ordered PtS0.5Se1.5 (Cm), sheet, 1 layer thick by LDA => theoretical bandgap energy 1.28 eV
vanadium sulfide V3S2 (I4/mmm), sheet, number of layers: 3 by LDA => theoretical bandgap energy 0.00 eV
LiNd2O3H (Immm), (010) surface, 5.5 Å film by HSE06 => theoretical bandgap energy 1.58 eV
americium oxychloride (P4/nmm), (100) face, 9.9 Å thin film by PBEsol+SOC (remark: doubtful) => theoretical bandgap energy 0.00 eV
PdAsS (P213), (001) face, 11.8 Å thin film by HSE06 => theoretical bandgap energy 0.25 eV
Ga4AlP3As2 (R3m), (11-20) surface, 7.8 Å film by optB88-vdW => theoretical bandgap energy 1.23 eV
intermetallic Ca6Pt5Ag (Cmmm) by HSE06 => theoretical bandgap energy 0.00 eV
intermetallic RhCoNiAl3 (P3m1), (11-20) face, 8.2 Å thin film by LDA => theoretical bandgap energy 0.00 eV
rubidium scandium telluride RbScTe2 (R-3m) by HSE06 => theoretical bandgap energy 1.64 eV
CsZnBr3 (C2/m) by PBEsol => theoretical bandgap energy 3.62 eV
MoZn3 (Pm-3m), (111) surface, 8.8 Å film by MS1 => theoretical bandgap energy 0.00 eV
calcium palladium arsenide Ca3Pd2As4 (C2/m) by r2SCAN => theoretical bandgap energy 0.00 eV
yttrium platinum phosphide YPtP (P-6m2) by HSE06 => theoretical bandgap energy 0.00 eV
W2SnTeS3Se2, sheet by r2SCAN+rVV10 => theoretical bandgap energy 0.00 eV
intermetallic Ca5ZnPb3 (P63/mcm), (11-20) face, 9.4 Å thin film by HSE06 => theoretical bandgap energy 0.00 eV
ordered V6MoSi0.5Ge0.5 (Fm-3) by r2SCAN => theoretical bandgap energy 0.00 eV